Calculations on a KAsF6(11-20) slab [R-3m, No. 166] (15.0 Å slab) with r²SCAN+D3(BJ)-ATM yield an electron affinity χ of 3.56 eV.
Calculations on Ba3La3As2PSe3 [Cm, No. 8] with HSE06 yield an isotropic shear modulus μ (Hill approximation) of 31.48 GPa, a Young's modulus (Voigt–Reuss–Hill average) of 78.45 GPa, an enthalpy of mixing ΔH_mix from the R3m end members BaLaPSe and BaLaAsSe of 0.692 meV/atom, a Poisson's ratio from the Hill-averaged bulk and shear moduli of 0.246, a polycrystalline P-wave velocity of 4.200 km s⁻¹ and a S-wave velocity of the polycrystalline material of 2.438 km s⁻¹.